Computed values

formula; symmetry; functional; result
YInAl₂; P4/mmm, #123; r2SCAN; "n(Y 4d) per atom summed over filled states 2.6; band center ε_4d − E_F of occupied Y states -2.44 eV; n(In 5s) per atom summed over filled states 1.0; band center ε_5s − E_F of occupied In states -6.16 eV; n(In 5p) per atom summed over filled states 2.0; band center ε_5p − E_F of occupied In states -3.41 eV"
KNiPu₂S₄; Cmcm, #63; r2SCAN; "resistivity × MFP, worst axis 195 ×10⁻¹⁶ Ω m²; transport spin polarization P_t 100 %"
K₂HgZn₂Se₄; C2/m, #12; r2SCAN+rVV10; "n(Se 4p) per atom summed over filled states 5.2; occupied Se 4p band centre relative to the VBM -2.55 eV"
Sc₃Ni₂Al₄; P-6, #174; r2SCAN; g(E_F) 0.30 per eV per atom
Ti5Ta4Nb; C2/m; r2SCAN; "nearest-neighbour Ta–Nb distance 2.78 Å; Ta–Ta nearest-neighbor distance 2.81 Å; Ti–Ti nearest-neighbor distance 2.81 Å; nearest-neighbour Ti–Nb distance 2.84 Å; nearest-neighbour Ti–Ta distance 2.85 Å"
Ca₄AlTi₃Si₄O₁₉F; P-1, #2; r2SCAN; energy spacing of the two uppermost valence bands 0.00 eV
La₂GaAl₇; P4mm, #99; r2SCAN; "nearest-neighbour Ga–Al distance 2.53 Å; Al–Al nearest-neighbor distance 2.57 Å; nearest-neighbour La–Al distance 3.31 Å"
Tl3Pu3TiS8; R-3m; r2SCAN+rVV10; "electron effective mass for density of states calculations 0.72 m₀; effective density of states in the conduction band at 300 K 1.5e+19 cm^-3; energy separation to the next conduction band of the same spin 0.23 eV; effective hole mass 2.2 m₀; effective hole mass for density of states calculations 2.4 m₀; valence band effective density of states N_v at 300 K 9.5e+19 cm^-3"